Calculated properties

compound, symmetry, case, functional, remark, result
NbW, #65, -, rMS-RPBEl, -, volume per atom 16.6 Å3/atom
Ti6AuAs2, #189, -, r2SCAN+D3(BJ)-ATM+SOC, -, D(E) averaged from about 0.2 eV below to about 0.2 eV above EF 0.648 states/eV per atom
(111) Cs2TaI6 surface, #225, 6.6 Å slab, GGA-PBEsol, -, γ_surf 0.07 J/m^2
TiCr2, Fd-3m, -, BLYP, -, D(E) averaged from about 0.4 eV below to about 0.4 eV above EF 0.790 states/eV per atom
(001) cobalt metagermanate surface, #15, 9.9 Å slab, r2SCAN+rVV10, -, maximum spin magnetic moment on a single atom 2.645 Bohr magnetons
(101) Hf4NbZn5 surface, #123, 13.0 Å slab, optB88-vdW, -, WF 4.22 eV
BaNiO3, P63mc, "Rb substituting for Ba, 1 in 6", OFR2, doubtful, ΔE_sub 4.44 eV
(101) Zr4CoGa surface, #124, 8.3 Å slab, HSE12s, -, WF 3.58 eV
CsCu3S2, #164, -, r²SCAN, -, lattice parameter a 5.311 Å; c-axis length 6.707 Å
Ca4N2ClI, R-3m, -, r2SCAN+SOC, -, harmonic mean of the directional hole effective masses 0.525 mₑ
LaBiO4, -, "thin (001)-oriented layer, ~10 Å thick, indexed on the ordered crystal's axes, outermost O replaced by S", HLE16, -, calculated min. direct gap 0.284 eV
(11-20) Ir3Co surface, #187, 8.1 Å slab, GGA-PBEsol, -, magnetic moment 0.43 Bohr magnetons per atom